Simulation summary

Formula & Symmetry & Case & Functional & Remark & Result \\
\hline
amorphous InGaZnO4 (cooled at 3 K/ps) & - & O atom (bonded to 1 In, 1 Ga and 1 Zn; 3.36 Å from the defect) at interstitial H (charge -1; as a hydroxyl; nearest metals Ga at 2.4 Å, In at 2.7 Å, Ga at 2.7 Å, In at 2.9 Å and Ga at 3.2 Å) & r2SCAN meta-GGA & such values missed their lab check; a learned potential made the glass; it may ionize in a larger cell; metals trap two of the electrons, and in HSE06 such forms are almost never as stable as charge +1 & ¹⁷O quadrupole coupling C_Q (eQV_zz/h) 5.20 MHz; asymmetry parameter of the nuclear quadrupole interaction 0.18 \\
non-crystalline Y$_2$O$_3$ & - & one H2O molecule, guest stationary in the most stable position of one cell, its centre 2.41 Å from the nearest atom of the empty glass, nearest guest–host pair H–O at 1.55 Å & r2SCAN+rVV10 & a learned potential made the glass; for the intact gas, which may also react with the glass & largest harmonic wavenumber of the guest species with the host immobilized 3160 cm^-1; 2nd highest harmonic frequency of the guest (host atoms fixed) 2660 cm^-1; 3rd highest harmonic normal-mode frequency of the gas species with the glass network fixed 1590 cm^-1; harmonic wavenumber ν̃ of the 4th highest guest mode in a rigid glass matrix 1080 cm^-1; harmonic wavenumber ν̃ of the 5th highest guest mode in a rigid glass matrix 940 cm^-1; harmonic wavenumber ν̃ of the 6th highest guest mode in a rigid glass matrix 730 cm^-1 \\
NiSi & Pnma, no. 62 & hop of a host Si atom into an adjacent Si vacancy, jump distance 2.64 Å, fractional displacement (-0.36, -0.5, -0.17) & RPBE & not checked against measurements & migration energy E$_m$ 0.90 eV \\
intermediate in the aqueous cleavage of the Si-O bond of SiF2-O in the ring SiF2O(SiH2O)4 (a cluster model of SiO2) by OH⁻ & - & 3 further explicit waters, etchant at 1 mol/L, associative path; at this point: adduct & ωB97M-V/SMD//B3LYP-D4 & - & Si-O WBO (bond to leaving group) 0.67; charge of the central Si in Knizia's intrinsic atomic orbital scheme 1.94 e; partial charge on the leaving oxygen from intrinsic atomic orbital analysis -1.01 e \\
gas-phase dissociative ionization e⁻ + Cr(acac)3 → Cr(acac)2⁺ + acac + 2 e⁻ & - & acac: acetylacetonato & r2SCAN-D4//ωB97X-D3(BJ) & not checked against measurements & thermochemical threshold E$_{th}$(0 K) 9.77 eV \\
the reaction MoH2(Cp)* → MoH(Cp)* + H* on Mo/N-terminated β-Mo2N(001) & - & - & optB88-vdW//rev-vdW-DF2 & this method puts whole depositions too far uphill & energy of reaction with all species adsorbed separately 0.23 eV \\
argutite (GeO$_2$) & - & point defect $\mathrm{Hf_{Ge}}$, charge state 0 & r2SCAN meta-GGA & such values missed their lab check & mean O 1s BE shift vs. defect-free bulk in the initial-state approximation (4 atoms 2.0 Å from the defect centre, lower-valued of 2 groups at this distance) -0.36 eV; oxygen 1s initial-state chemical shift in binding energy, referenced to the perfect lattice and averaged over the 2 atoms in the higher-valued of 2 distinct sets lying 2.0 Å from the centre of the defect -0.16 eV; Ge 2p binding-energy shift from the defect-free crystal in the initial-state approximation (average of 2 atoms 2.9 Å from the defect center) -0.07 eV; O 1s binding-energy shift from the defect-free crystal in the initial-state approximation (average of 4 atoms 3.3 Å from the defect center) 0.07 eV; O 1s binding-energy shift from the defect-free crystal in the initial-state approximation (average of 3 atoms 3.5 Å from the defect center) -0.07 eV; O 1s binding-energy shift from the defect-free crystal in the initial-state approximation (average of 2 atoms 5.2 Å from the defect center) 0.10 eV \\
silicon vacancy near the interface between SiO$_2$ and Si$_{0.75}$Ge$_{0.25}$(001) strained to the Si lattice & - & 2.0 Å into the Si0.75Ge0.25 from interface 2, at a site bonded to 4 Si, Fermi level at the VBM of Si0.75Ge0.25, against Si & r2SCAN meta-GGA & one site in one model; the defect moves or rebonds away from this site; includes a wider rearrangement of the stack; not converged with the cell's size; not checked against measurements & formation energy, charge state 0 2.22 eV; formation energy, charge state -1 3.14 eV; formation energy, charge state -2 4.05 eV \\